With r2SCAN, with HSE06's ε∞, we obtain for perovskite gadolinium orthogallate a highest vibration at Γ, with the longitudinal shift of 671 cm⁻¹. Calculations on the (01-12) surface of alpha-quartz-type GaAsO4 (space group P3121) (on: cation) with r²SCAN yield an adsorption energy of H2O on a metal or metalloid ion of -1.23 eV, an adsorption energy of NH3 on a metal or metalloid ion of -1.63 eV and an adsorption energy of H2O on a metal or metalloid ion less that of NH3 of 0.40 eV.